According to GGA-PBEsol, monoclinic Sc₅HfN₄ in C2/m, monoclinic has a bulk elastic modulus of 153 GPa. According to r²SCAN, monoclinic La₈Zn₇C₈Bi in Cm, monoclinic has a bulk elastic modulus of 66 GPa. According to r²SCAN, B2 LiMg in Pm-3m has a bulk elastic modulus of 27 GPa. At the r²SCAN+rVV10 level, orthorhombic KAgZrS₃ in Cmcm, orthorhombic shows a bulk elastic modulus of 43 GPa. According to r²SCAN, tetragonal Ta₂MoN₂ in I4/mmm, tetragonal has a bulk elastic modulus of 332 GPa. According to r²SCAN, DyTl in Pm-3m has a bulk elastic modulus of 62 GPa. According to r²SCAN, cubic Ti₃TaN₄ in Pm3̄m, cubic has a bulk elastic modulus of 313 GPa. According to r²SCAN, monoclinic Li₁₈Ta₁₇ReO₃₆ in Cm, monoclinic has a bulk elastic modulus of 172 GPa. At the r²SCAN+U level, cubic GdNi₇O₁₂ in Im3̄, cubic shows a bulk elastic modulus of 204 GPa. At the GGA-PBEsol level, monoclinic Y₅UN₆ in C2/m, monoclinic shows a bulk elastic modulus of 181 GPa. At the r²SCAN+rVV10 level, tetragonal RaTaO₂N in P4/mmm, tetragonal shows a bulk elastic modulus of 203 GPa. According to r²SCAN, rhombohedral TbCu₃Te₃ in R3̄, rhombohedral has a bulk elastic modulus of 53 GPa. At the r²SCAN+rVV10 level, tetragonal Th₂In in I4/mcm, tetragonal shows a bulk elastic modulus of 70 GPa. According to r²SCAN, LaSc7In8Se16 in C2/m has a bulk elastic modulus of 39 GPa. According to r²SCAN, monoclinic MnRh₁₆Pt₇ in Cm, monoclinic has a bulk elastic modulus of 268 GPa. At the r²SCAN level, orthorhombic ZnCrO₄ in Cmcm, orthorhombic shows a bulk elastic modulus of 80 GPa. According to r²SCAN, Zn(N3)2 in C2 has a bulk elastic modulus of 20 GPa. According to r²SCAN+rVV10, cubic Hf₄BN₃ in Pm3̄m, cubic has a bulk elastic modulus of 255 GPa. According to r²SCAN, Cu2MgSnSe4 in I-42m has a bulk elastic modulus of 59 GPa. According to r²SCAN, Sc16Cu32Ga15As in Im-3m has a bulk elastic modulus of 119 GPa. According to r²SCAN, tetragonal Co₅Al₄Ge in P4/mmm, tetragonal has a bulk elastic modulus of 183 GPa. At the r²SCAN level, hexagonal TmPt₃Ga₂ in P6₃/mmc, hexagonal shows a bulk elastic modulus of 162 GPa. According to r²SCAN+rVV10, orthorhombic Sc₅Ge₂Se₂ in Cmce, orthorhombic has a bulk elastic modulus of 85 GPa. According to r²SCAN, hexagonal Pt₃Tl₂ in P6₃/mmc, hexagonal has a bulk elastic modulus of 129 GPa.